Relaxed structures from a DFT study of cleavage through a sheet of V on Mo sites in the (100) plane of Mo (Im-3m); 2.52 V per nm² or 1 per 4 primitive cells of the plane, neutral cell, cut between atomic planes 1.58 Å apart

They can include metastable forms, forms that only their symmetry keeps from distorting, and reference structures, such as a clean host or a free molecule. Many lattices were held, and may come from another functional. Learned potentials proposed many of the starting structures, and made any amorphous part.

A slab (39 Mo and 1 V atoms, net moment 3.4 μB), relaxed in r2SCAN with the first 8 atoms held:
40
Lattice="6.3028 0 0 0 6.3028 0 0 0 26.7" pbc="T T F"
Mo 1.576 1.575 12.553
Mo 4.728 1.575 12.553
Mo 1.576 4.727 12.553
Mo 4.728 4.727 12.553
Mo 0.001 -0.001 14.128
Mo 3.152 -0.001 14.128
Mo 0.001 3.151 14.128
Mo 3.152 3.151 14.128
Mo 1.399 1.398 6.363
Mo 4.902 1.751 6.363
Mo 4.553 4.552 6.365
Mo 1.752 4.901 6.363
Mo 3.161 0.009 7.797
Mo 3.141 3.14 7.798
Mo 0.01 3.16 7.797
Mo 6.293 6.292 7.798
Mo 1.573 1.572 9.406
Mo 4.73 1.577 9.407
Mo 1.578 4.729 9.407
Mo 4.725 4.724 9.407
Mo 3.15 3.148 10.962
Mo 6.302 3.152 10.961
Mo 0 6.302 10.966
Mo 3.153 6.3 10.961
Mo 1.58 1.579 15.721
Mo 4.73 1.572 15.717
Mo 1.573 4.729 15.717
Mo 4.727 4.726 15.707
Mo 3.155 0.004 17.257
Mo 3.15 3.149 17.291
Mo 0.005 3.153 17.257
Mo 6.302 6.301 17.283
Mo 1.578 1.576 18.903
Mo 4.739 1.57 18.897
Mo 1.571 4.738 18.897
Mo 4.725 4.724 18.86
Mo 3.194 0.12 20.265
Mo 0.121 3.193 20.265
Mo 6.133 6.132 20.31
V 3.18 3.179 20.359

A periodic cell of the crystal with a sheet of the guest (Mo39V), relaxed in r2SCAN with its height free:
{"group": "P4/mmm", "cell": {"a": 6.303, "c": 15.726}, "sites": [["Mo", "1b", 0, 0, 0.5], ["Mo", "2e", 0, 0.5, 0.5], ["Mo", "2g", 0, 0, 0.1003], ["Mo", "2g", 0, 0, 0.3009], ["Mo", "2h", 0.5, 0.5, 0.1003], ["Mo", "2h", 0.5, 0.5, 0.3011], ["Mo", "4i", 0, 0.5, 0.1002], ["Mo", "4i", 0, 0.5, 0.3005], ["Mo", "4j", 0.25, 0.25, 0], ["Mo", "8r", 0.25, 0.25, 0.2004], ["Mo", "8r", 0.2511, 0.2511, 0.4008], ["V", "1d", 0.5, 0.5, 0.5]]}
